First-principles data

| Formula | Case | Functional | Remark | Result |
|---|---|---|---|---|
| diamond (C) | substitutional S next to substitutional B, charge 0, spin 1/2, about Cs symmetry, nucleus: C with 3 C at 1.50 to 1.55 Å and 1 S at 1.70 Å, 1.7 Å from the atom with the most spin, mean of 2 alike | HSE06 | - | ¹³C Fermi contact term a 110 MHz; dipolar ¹³C hyperfine coupling constant T (A∥ = a_iso + 2T) 10.3 MHz; local spin population from Voronoi analysis 0.106 electrons; atomic s spin population ρs (PAW sphere) 0.015 electrons; local p-channel spin population (PAW-sphere projection) 0.048 electrons |
| Zn2SnO4 (P4122) with 6.25% of the Zn sites occupied by Ti (1.5×10²¹ cm⁻³) | periodic array of neutral dopants, site beside 6 O, at the undoped r2SCAN lattice, site symmetry 2, no spin-orbit coupling | LAK on r2SCAN geometries | the same calculation in HSE06 missed its lab check | theoretical bandgap shift of the undoped host with the same number of added electrons and a uniform compensating background -0.008 eV; absorption-edge blueshift for the pristine host with as many added electrons and a uniform compensating background 1.353 eV; optical effective mass for the same electron doping modelled by a uniform neutralising background instead of dopants 0.465 m_0; unscreened ħω_p (undoped host, same electron count, jellium background) 2.14 eV |
| a single Cr adatom on Al(100) | - | RPBE | the same calculation in r2SCAN+rVV10 missed its lab check on barriers | hopping barrier along the easiest diffusion direction 0.661 eV; adatom–substrate atom exchange barrier 0.198 eV |
| w-AlN | native N interstitial next to a B-on-Al substitution, charge +1, spin 1, about Cs symmetry, nucleus: Al with 4 N at 1.84 to 2.02 Å, 2.02 Å from the atom with the most spin | PBEsol on HSE06 geometries | the ground state is unsure | aluminum-27 nuclear quadrupole coupling eQV_zz/h 18.3 MHz; local spin population from Voronoi analysis 0.028 electrons |